[r²SCAN] monoclinic La2Ru2B2C (C2/m): formation energy = -0.47 eV per atom
[r²SCAN+U] rhombohedral Li8MnO6 (R-3): site moments (Mn) = 2.70 μB
[r²SCAN shifted to the HSE06 gap] weberite-type Ag2MgInF7: refractive index at long wavelengths = 1.55, electronic permittivity = 2.39, refractive index at 589 nm = 1.56, birefringence at long wavelengths = 0.007, birefringence at 589 nm = 0.007, Abbe number = 54
[r²SCAN] triclinic Ag13Sb2 (P-1), 121Sb Mössbauer spectrum: isomer shift against InSb (Sb) = -1.35 mm/s, quadrupole coupling (Sb) = -2.01 mm/s, field gradient Vzz (Sb) = 4.59 ×10²¹ V/m², field gradient's asymmetry (Sb) = 0.67
[r²SCAN+rVV10] Ra2AsBr (R-3m): field gradient Vzz (Br) = -2.10 ×10²¹ V/m², field gradient's asymmetry (Br) = 0.00, quadrupole coupling size (Br) = 15.7 MHz, highest NQR line (Br) = 7.85 MHz
[r²SCAN] tetragonal Ti4Nb3Sn (P4/mmm): interband ε2 (0.5 eV) = 91, interband ε2 (0.75 eV) = 82, interband ε2 (1 eV) = 54, interband ε2 (1.25 eV) = 40, interband ε2 (1.5 eV) = 35, interband ε2 (2 eV) = 20
[r²SCAN] monoclinic RbEuTe2O8 (C2/c): site moments (Eu) = 5.92 μB
[r²SCAN] Heusler Ru2TiAl (Fm-3m): shear modulus = 98.0 GPa, Young's modulus = 257 GPa, Poisson ratio = 0.31, density = 8.30 g/cm³, hydrostatic bulk modulus = 226 GPa, universal anisotropy index = 0.00